Simulation summary

cubic Sr$_6$In$_2$O [No. 225], uniaxial strain ∥ [111]: +1% / HSE12s / average DOS within approximately ±0.2 eV of the Fermi level 1.047 states/eV per atom / elastic strain energy 0.561 meV per atom / applied uniaxial stress (σ > 0 for tension) 0.542 GPa
trigonal Pt$_2$Al$_3$ [No. 164], +2.4% strain along the [0001] axis, no transverse cell relaxation / DFT-LDA / average DOS within approximately ±0.2 eV of the Fermi level 0.169 states/eV per atom / elastic strain energy 8.459 meV per atom / applied uniaxial stress (σ > 0 for tension) 6.975 GPa
rhombohedral Nb$_2$RuCo$_3$ [No. 166] / SCAN / average DOS within approximately ±0.2 eV of the Fermi level 1.416 states/eV per atom
monoclinic Rb$_2$Au$_2$HfTe$_4$ [No. 12] / GGA-PBEsol / average DOS within approximately ±0.2 eV of the Fermi level 0.113 states/eV per atom
monoclinic NbWGe$_2$Si$_2$ [No. 12] / SCAN / average DOS within approximately ±0.2 eV of the Fermi level 0.252 states/eV per atom
trigonal Ni$_2$CoCuIn$_2$ [No. 156], (0001)-plane biaxial strain: +1.5% / r2SCAN meta-GGA / average DOS within approximately ±0.2 eV of the Fermi level 0.451 states/eV per atom / spin polarization near the Fermi level -10.53 % / largest local spin magnetic moment μ$_{spin}$ 1.496 Bohr magnetons
tetragonal V$_2$Rh$_3$ [No. 139] / rSCAN / average DOS within approximately ±0.2 eV of the Fermi level 1.188 states/eV per atom
tetragonal Na$_2$NbBr$_4$I$_2$ [No. 139] / GGA-PBEsol / average DOS within approximately ±0.2 eV of the Fermi level 0.828 states/eV per atom